DFT results

Calculations on cubic ZnS with DFT-LDA yield a computed min. direct gap of 2.061 eV. Experimentally, ZnS (F-43m) has a band gap of 3.8 eV (cubic, single crystal).

With GGA-PBE, we obtain for Cu₂NBr in P3m1 (in the Ni₂NBr lattice) a mean NN distance of 2.014 Å and an avg. 1NN shell distance (Cu site) of 1.897 Å.

With r2SCAN+D3(BJ), we obtain for ordered InTe₀.₅Se₀.₅ in P6₃mc a cell length a of 4.172 Å, a c-axis lattice parameter of 17.42 Å, a density ρ of 5.516 g/cc and a mean NN distance of 2.742 Å.

With GGA-PBE, we obtain for ordered Ta₀.₅Nb₀.₅N in P6̄ ((0001) biaxial strain, ε = +3%) an electronic density of states near the Fermi level (within about 0.4 eV) of 0.134 states/eV per atom.